Crystal, Symmetry, Functional, Result
Al5Ta24Se49, Cm, r2SCAN+D4, crystallographic density Dx 8.25 g/cm3; formation energy ΔEcp relative to the most competing phases 39 meV/atom; DOS(EF) 0.28 per eV per atom
Y2CdSe4, Cmc21, r2SCAN+rVV10, crystallographic density Dx 5.68 g/cm3; formation energy ΔEcp relative to the most competing phases 35 meV/atom; cohesive energy (E_coh) 4.71 eV atom⁻¹